r²SCAN+U predicts that CrGaBiO₅ (C2/c, monoclinic) has a field gradient Vzz (Bi) of 32.5 ×10²¹ V/m², a field gradient's asymmetry (Bi) of 0.42, a quadrupole coupling size (Bi) of 332 MHz, a highest NQR line (Bi) of 54.5 MHz, a field gradient Vzz (Ga) of 3.39 ×10²¹ V/m² and a field gradient's asymmetry (Ga) of 0.19.
r²SCAN+U+rVV10 predicts that Cs3Rb3VI8 (R-3m) has a field gradient Vzz (Cs) of 5.70 ×10²¹ V/m², a field gradient's asymmetry (Cs) of 0.95, a quadrupole coupling size (Cs) of 0.473 MHz, a highest NQR line (Cs) of 0.091 MHz, a field gradient Vzz (Rb) of 2.88 ×10²¹ V/m² and a field gradient's asymmetry (Rb) of 0.49.
r²SCAN+rVV10 predicts that BiBa₅I₅ (C2/m, monoclinic) has a field gradient Vzz (Bi) of 8.75 ×10²¹ V/m², a field gradient's asymmetry (Bi) of 0.92, a quadrupole coupling size (Bi) of 89.3 MHz and a highest NQR line (Bi) of 13.8 MHz.
r²SCAN predicts that hydroxylborite (Mg₃BO₆H₃) has a field gradient Vzz (Mg) of 0.70 ×10²¹ V/m², a field gradient's asymmetry (Mg) of 0.23, a quadrupole coupling size (Mg) of 3.38 MHz, a highest NQR line (Mg) of 1.00 MHz, a field gradient Vzz (H) of 4.55 ×10²¹ V/m² and a field gradient's asymmetry (H) of 0.00.
r²SCAN predicts that MgSnS₃O₁₂ (R3c, rhombohedral) has a field gradient Vzz (S) of -4.07 ×10²¹ V/m², a field gradient's asymmetry (S) of 0.45, a quadrupole coupling size (S) of 6.83 MHz and a highest NQR line (S) of 3.53 MHz.
r²SCAN predicts that IrPTe (Pbca) has a field gradient Vzz (P) of 8.71 ×10²¹ V/m², a field gradient's asymmetry (P) of 0.18, a field gradient Vzz (Te) of 19.4 ×10²¹ V/m² and a field gradient's asymmetry (Te) of 0.42.
r²SCAN gives Cd₂AgBa (Cmcm, orthorhombic) a field gradient Vzz (Cd) of -4.66 ×10²¹ V/m² and a field gradient's asymmetry (Cd) of 0.07.
r²SCAN predicts that BiAgCa₄ (C2/c, monoclinic) has a field gradient Vzz (Ag) of -4.16 ×10²¹ V/m², a field gradient's asymmetry (Ag) of 0.85, a field gradient Vzz (Bi) of 14.6 ×10²¹ V/m², a field gradient's asymmetry (Bi) of 0.39, a quadrupole coupling size (Bi) of 149 MHz and a highest NQR line (Bi) of 24.5 MHz.
r²SCAN predicts that SnPd₉Sb₂ (P4/mmm, tetragonal) has a field gradient Vzz (Sn) of -1.00 ×10²¹ V/m², a field gradient's asymmetry (Sn) of 0.00, a field gradient Vzz (Sb) of 1.52 ×10²¹ V/m², a field gradient's asymmetry (Sb) of 0.00, a quadrupole coupling size (Sb) of 20.0 MHz and a highest NQR line (Sb) of 5.99 MHz.
r²SCAN predicts that CaMgAgGa2 (I-4m2) has a field gradient Vzz (Ca) of 1.38 ×10²¹ V/m², a field gradient's asymmetry (Ca) of 0.00, a quadrupole coupling size (Ca) of 1.36 MHz, a highest NQR line (Ca) of 0.291 MHz, a field gradient Vzz (Mg) of -0.62 ×10²¹ V/m² and a field gradient's asymmetry (Mg) of 0.00.
r²SCAN gives In₃Rh₂La₃Ge (P6̄2m, hexagonal) a field gradient Vzz (In) of -16.1 ×10²¹ V/m², a field gradient's asymmetry (In) of 0.51, a quadrupole coupling size (In) of 301 MHz, a highest NQR line (In) of 49.2 MHz, a field gradient Vzz (Ge) of 3.84 ×10²¹ V/m² and a field gradient's asymmetry (Ge) of 0.00.
r²SCAN predicts that PtGeTe (Pmn21) has a field gradient Vzz (Ge) of 12.3 ×10²¹ V/m², a field gradient's asymmetry (Ge) of 0.33, a quadrupole coupling size (Ge) of 58.3 MHz, a highest NQR line (Ge) of 9.63 MHz, a field gradient Vzz (Te) of 12.3 ×10²¹ V/m² and a field gradient's asymmetry (Te) of 0.92.
r²SCAN+rVV10 predicts that Tl2PtI4Br2 (C2/m) has a field gradient Vzz (Br) of 54.1 ×10²¹ V/m², a field gradient's asymmetry (Br) of 0.06, a quadrupole coupling size (Br) of 404 MHz and a highest NQR line (Br) of 202 MHz.
r²SCAN+rVV10 gives C6H15BrN2O4 (P21) a field gradient Vzz (Br) of -3.80 ×10²¹ V/m², a field gradient's asymmetry (Br) of 0.38, a quadrupole coupling size (Br) of 28.4 MHz and a highest NQR line (Br) of 14.5 MHz.
r²SCAN gives NaCa₆TiSi₄O₁₈ (P1̄, triclinic) a field gradient Vzz (Na) of -1.60 ×10²¹ V/m², a field gradient's asymmetry (Na) of 0.59, a quadrupole coupling size (Na) of 4.02 MHz, a highest NQR line (Na) of 2.13 MHz, a field gradient Vzz (Ti) of -9.90 ×10²¹ V/m² and a field gradient's asymmetry (Ti) of 0.14.
r²SCAN+U+rVV10 predicts that MnAgNaI₄ (I4̄, tetragonal) has a field gradient Vzz (Mn) of -0.34 ×10²¹ V/m², a field gradient's asymmetry (Mn) of 0.00, a quadrupole coupling size (Mn) of 2.70 MHz, a highest NQR line (Mn) of 0.810 MHz, a field gradient Vzz (I) of -18.8 ×10²¹ V/m² and a field gradient's asymmetry (I) of 0.95.
r²SCAN+rVV10 predicts that Na₂(HPO₃F)₂·5H₂O (C2/c, monoclinic) has a field gradient Vzz (F) of 16.8 ×10²¹ V/m² and a field gradient's asymmetry (F) of 0.02.
r²SCAN predicts that AgZn2AlO4 (I-42m) has a field gradient Vzz (Al) of -1.45 ×10²¹ V/m², a field gradient's asymmetry (Al) of 0.00, a quadrupole coupling size (Al) of 5.15 MHz, a highest NQR line (Al) of 1.55 MHz, a field gradient Vzz (O) of 3.29 ×10²¹ V/m² and a field gradient's asymmetry (O) of 0.82.
r²SCAN gives Sc2MgZr (P4mm) a field gradient Vzz (Mg) of -0.51 ×10²¹ V/m², a field gradient's asymmetry (Mg) of 0.00, a quadrupole coupling size (Mg) of 2.48 MHz, a highest NQR line (Mg) of 0.743 MHz, a field gradient Vzz (Zr) of 2.70 ×10²¹ V/m² and a field gradient's asymmetry (Zr) of 0.00.
r²SCAN predicts that RhSbP (P2₁/c, monoclinic) has a field gradient Vzz (Rh) of -6.02 ×10²¹ V/m², a field gradient's asymmetry (Rh) of 0.83, a field gradient Vzz (Sb) of -9.83 ×10²¹ V/m², a field gradient's asymmetry (Sb) of 0.97, a quadrupole coupling size (Sb) of 129 MHz and a highest NQR line (Sb) of 34.3 MHz.
r²SCAN predicts that KCN (potassium cyanide) (R3m, rhombohedral) has a field gradient Vzz (K) of -1.62 ×10²¹ V/m², a field gradient's asymmetry (K) of 0.00, a quadrupole coupling size (K) of 2.36 MHz, a highest NQR line (K) of 1.18 MHz, a field gradient Vzz (C) of -7.93 ×10²¹ V/m² and a field gradient's asymmetry (C) of 0.00.
r²SCAN+rVV10 gives CrV2Te6 (C2/m) a field gradient Vzz (Cr) of -1.12 ×10²¹ V/m², a field gradient's asymmetry (Cr) of 0.68, a quadrupole coupling size (Cr) of 4.06 MHz, a highest NQR line (Cr) of 2.18 MHz, a field gradient Vzz (V) of 2.99 ×10²¹ V/m² and a field gradient's asymmetry (V) of 0.97.
r²SCAN gives CoVNb (Imma, orthorhombic) a field gradient Vzz (Nb) of 1.18 ×10²¹ V/m², a field gradient's asymmetry (Nb) of 0.43, a quadrupole coupling size (Nb) of 9.15 MHz, a highest NQR line (Nb) of 1.50 MHz, a field gradient Vzz (V) of 0.80 ×10²¹ V/m² and a field gradient's asymmetry (V) of 0.91.
r²SCAN gives VPtO₄ (I4₁md, tetragonal) a field gradient Vzz (V) of 7.42 ×10²¹ V/m², a field gradient's asymmetry (V) of 0.62, a quadrupole coupling size (V) of 9.33 MHz and a highest NQR line (V) of 1.92 MHz.
r²SCAN gives Y3BiO6 (Cmc21) a field gradient Vzz (Bi) of -24.6 ×10²¹ V/m², a field gradient's asymmetry (Bi) of 0.28, a quadrupole coupling size (Bi) of 251 MHz and a highest NQR line (Bi) of 41.6 MHz.
r²SCAN gives Zr2Co3Ge4 (Cmce) a field gradient Vzz (Zr) of -5.68 ×10²¹ V/m², a field gradient's asymmetry (Zr) of 0.58, a quadrupole coupling size (Zr) of 24.2 MHz and a highest NQR line (Zr) of 6.86 MHz.
r²SCAN+rVV10 predicts that Nb₂Tl₄O₇ (P3̄m1, trigonal) has a field gradient Vzz (Nb) of 5.65 ×10²¹ V/m², a field gradient's asymmetry (Nb) of 0.00, a quadrupole coupling size (Nb) of 43.7 MHz and a highest NQR line (Nb) of 7.29 MHz.
r²SCAN+rVV10 gives SnRbClF₂ (Cm, monoclinic) a field gradient Vzz (Cl) of 9.55 ×10²¹ V/m², a field gradient's asymmetry (Cl) of 0.00, a quadrupole coupling size (Cl) of 18.9 MHz, a highest NQR line (Cl) of 9.43 MHz, a field gradient Vzz (F) of 8.05 ×10²¹ V/m² and a field gradient's asymmetry (F) of 0.21.
r²SCAN predicts that Sc₂LaO₂N (P3̄m1, trigonal) has a field gradient Vzz (N) of -0.49 ×10²¹ V/m², a field gradient's asymmetry (N) of 0.00, a quadrupole coupling size (N) of 0.240 MHz and a highest NQR line (N) of 0.180 MHz.
r²SCAN predicts that GaWHf (Pmmn, orthorhombic) has a field gradient Vzz (Hf) of 15.3 ×10²¹ V/m², a field gradient's asymmetry (Hf) of 0.49, a quadrupole coupling size (Hf) of 1249 MHz, a highest NQR line (Hf) of 261 MHz, a field gradient Vzz (W) of -9.26 ×10²¹ V/m² and a field gradient's asymmetry (W) of 0.16.
r²SCAN+U predicts that Mn₂AcTlO₆ (Imm2, orthorhombic) has a field gradient Vzz (Ac) of -20.7 ×10²¹ V/m² and a field gradient's asymmetry (Ac) of 0.46.
r²SCAN gives AgNi₈Y₃ (R3m, rhombohedral) a field gradient Vzz (Ag) of -0.27 ×10²¹ V/m² and a field gradient's asymmetry (Ag) of 0.00.